crystal, space group, functional, result
La5Mg2Ru3, #199, DFT-r2SCAN, reflectance at 450 nm 58 %; reflectance at 550 nm 56 %; reflectance at 633 nm 55 %; reflectance at 650 nm 55 %
Ag4Br2Cl2F, #12, DFT-HSE06, calculated band gap in one spin channel 3.05 eV
ordered Cs2K0.5Na0.5Sb, #187, r2SCAN+rVV10, average volume per atom 47 A^3/atom
Sr2Pd4Sn3Bi, P-4m2, DFT-r2SCAN, average partial charge on strontium by Bader partitioning 1.44 e; average partial charge on palladium by Bader partitioning -0.83 e; average partial charge on tin by Bader partitioning 0.16 e; average partial charge on bismuth by Bader partitioning -0.03 e